First-principles data

According to DFT-PBEsol, yttrium zirconium phosphide (Y2ZrP3) (I4/mmm) (remark: without LO-TO splitting) has a top optical phonon of 335 cm⁻¹.

At the DFT-PBEsol level, intermetallic Sr2Pt3Zn6 (P-62m) shows a bulk modulus of 72 GPa.

According to DFT-PBEsol, the (100) surface of Cu2In2Sb (C2/m) (8.6 Å film) has a density of states within about 0.2 eV of the Fermi level of 0.513 states/eV per atom.

According to DFT (r2SCAN), a film with its surfaces parallel to the (101) planes of intermetallic BaSr2In3 (~8 Å slab cut parallel to {310} of the cubic parent structure, with Tl occupying the outermost In sites) (remark: doubtful) has a work function of 2.9 eV.